DFT results

Calculations on WVN2 (Pmm2, #25) with r²SCAN yield an electronic density of states near the Fermi level (within about 0.2 eV) of 0.465 states/eV per atom and a Fermi velocity averaged over the Fermi surface of 3.953 10⁵ m/s.
Calculations on GdZnTl (P63/mmc, #194) with r2SCAN+D3(BJ)-ATM (remark: doubtful) yield an electronic density of states near the Fermi level (within about 0.2 eV) of 0.391 states/eV per atom and a spin polarisation in the vicinity of the Fermi level of -6.73 %.
With PBE, we obtain for Zr4Al2CN (P-3m1, #164) an electronic density of states near the Fermi level (within about 0.2 eV) of 0.398 states/eV per atom.
Calculations on tungsten (Im-3m, #229) with LDA yield an electronic density of states near the Fermi level (within about 0.2 eV) of 0.483 states/eV per atom and a Fermi velocity averaged over the Fermi surface of 8.066 10⁵ m/s.
With PBEsol, we obtain for nickel monosilicide (Pmmn, #59) (+2.4% biaxial strain in (100), no Poisson relaxation) an electronic density of states near the Fermi level (within about 0.2 eV) of 0.288 states/eV per atom, a Fermi velocity averaged over the Fermi surface of 5.629 10⁵ m/s, a strain energy of 17.39 meV per atom and an average in-plane stress (tensile positive) of 9.586 GPa.
Calculations on RuIr3Ni2Si3 (P3m1, #156) (under uniaxial strain of -3% in the [0001] direction) with r²SCAN yield an electronic density of states near the Fermi level (within about 0.2 eV) of 0.660 states/eV per atom.
With SCAN, we obtain for NbMoAs4 (Cm, #8) (under uniaxial strain of +2.4% in the [010] direction, other dimensions fixed) an electronic density of states near the Fermi level (within about 0.2 eV) of 0.472 states/eV per atom.
With PBEsol, we obtain for TiCr3Al2C2 (P3m1, #156) an electronic density of states near the Fermi level (within about 0.2 eV) of 0.602 states/eV per atom.
With LDA, we obtain for RbAu5 (P6/mmm, #191) (sheared by +3.6% between the [1-100] and [11-20] axes) an electronic density of states near the Fermi level (within about 0.2 eV) of 0.210 states/eV per atom, a strain energy of 3.203 meV per atom and a shear stress of 1.321 GPa.
With revPBE, we obtain for La2TiRuO6 (P4/mmm, #123) an electronic density of states near the Fermi level (within about 0.2 eV) of 0.245 states/eV per atom.
Calculations on HfAuTeSe (R3m) (at 8 GPa) with LAK yield an electronic density of states near the Fermi level (within about 0.2 eV) of 0.527 states/eV per atom and a Fermi velocity averaged over the Fermi surface of 5.532 10⁵ m/s.
Calculations on CuZrH6 (R-3m) with BLYP yield an electronic density of states near the Fermi level (within about 0.2 eV) of 0.168 states/eV per atom.
Calculations on AgAu2 (Immm, #71) (-4.5% (001) biaxial strain) with LDA yield an electronic density of states near the Fermi level (within about 0.2 eV) of 0.277 states/eV per atom, a strain energy of 44.67 meV per atom and an average in-plane stress (tensile positive) of -9.096 GPa.
Calculations on RuCu2Al (R-3m, #166) (cell parameters taken from AgCu2Al) with PBEsol yield an electronic density of states near the Fermi level (within about 0.2 eV) of 0.690 states/eV per atom.
Calculations on Cr3Si-type Nb3Pt (+1% (001) biaxial strain) with optB88-vdW yield an electronic density of states near the Fermi level (within about 0.2 eV) of 1.270 states/eV per atom.
With LAK, we obtain for GaAlNSb (R3m) (at 4 GPa) an electronic density of states near the Fermi level (within about 0.2 eV) of 0.209 states/eV per atom.
Calculations on ordered Nb0.5Ta0.5C (P4/mmm, #123) with PW91 yield an electronic density of states near the Fermi level (within about 0.2 eV) of 0.347 states/eV per atom, a Fermi velocity averaged over the Fermi surface of 8.455 10⁵ m/s, an arithmetic mean of the Voigt and Reuss shear moduli of 230.4 GPa, a Hill-averaged Young's modulus of 556.2 GPa, an elastic tensor component C11 of 605.1 GPa and an elastic tensor component C12 of 228.6 GPa.
Calculations on nickel monosulfide (P4/nmm, #129) (P = 2 GPa) with LAK yield an electronic density of states near the Fermi level (within about 0.2 eV) of 0.983 states/eV per atom and a Fermi velocity averaged over the Fermi surface of 3.567 10⁵ m/s.
With LDA, we obtain for TaReS4 (P-6m2, #187) an electronic density of states near the Fermi level (within about 0.2 eV) of 0.711 states/eV per atom and a maximum local spin moment of 0.001 Bohr magnetons.
With PBEsol, we obtain for scandium monogermanide (Cmcm, #63) (+1% biaxial strain in (100), no Poisson relaxation) an electronic density of states near the Fermi level (within about 0.2 eV) of 0.515 states/eV per atom, a Fermi velocity averaged over the Fermi surface of 4.361 10⁵ m/s, a strain energy of 2.439 meV per atom and an average in-plane stress (tensile positive) of 2.244 GPa.
Calculations on ordered Zr0.2Ti0.8N (I4/mmm, #139) with PBE yield an electronic density of states near the Fermi level (within about 0.2 eV) of 0.429 states/eV per atom.
With MS2, we obtain for Ti2HfCN2 (Imm2) an electronic density of states near the Fermi level (within about 0.2 eV) of 0.342 states/eV per atom.
Calculations on TaGe (F-43m, #216) with MS2 yield an electronic density of states near the Fermi level (within about 0.2 eV) of 0.798 states/eV per atom and a Fermi velocity averaged over the Fermi surface of 3.905 10⁵ m/s.
Calculations on TiPdTe2S2 (P2/m) with PBEsol yield an electronic density of states near the Fermi level (within about 0.2 eV) of 0.471 states/eV per atom.